| crystal | symmetry | theory | remark | formation energy [eV per atom] |
|---|---|---|---|---|
| Sc4TiO8 | C2/m | PBEsol | - | -3.43 |
| KTlS5 | Cm | SCAN | doubtful: it includes the strain energy of another functional's geometry | -0.47 |
| Ba6SnGeO2 | Fm-3m | PBEsol | - | -1.43 |
| Mg2ZrIn | P4/mmm | TM | - | -0.05 |